Within r²SCAN+rVV10, a shorted capacitor of wurtzite Al0.67Sc0.33N (0001) on Pt(111) and under W(110) (8 cation planes thick, ordered alloy with zigzag chains of the rarer cation, fcc Pt and bcc W strained to fit the film, abrupt single-domain model, polarized toward the top interface, at the interface that the polarization points toward) (remark: not checked against measurements; an electrode reconstructed) is found to have a d(outermost film cations–first electrode plane) of 2.61 angstrom, an out-of-plane buckling of the electrode's atomic layer adjacent to the film of 0.40 angstrom, an area-normalized Bader charge of the adjacent half-electrode of -3.66 e/nm², an average Bader charge of the film's outermost N atoms of -2.21 e and a largest outward offset of the film's N from its terminal cation layer of -0.26 angstrom.